First-principles data

* α-quartz SiO2(10-10) with 7.6 vicinal silanols per nm², etch step (*O)3Si(OH) + HF(g) + H2O(g) → (*O)2SiF(OH) + *OH + H2O(g) (HF breaking the Si-O back bond, with H2O as the proton's relay), 1.31 nm² surface cell: transition-state theory on HSE06-D3(BJ)//r2SCAN+rVV10 (remark: r2SCAN+rVV10 missed its lab check on barriers; a higher saddle may lie on the way) log10 of the rate constant in s⁻¹ for passage from the adsorbed state through the TS at 25 °C -23.9, log10 of the rate constant in s⁻¹ for passage from the adsorbed state through the TS at 250 °C -8.4, log10 of the rate constant in s⁻¹ for passage from the adsorbed state through the TS at 600 °C -0.2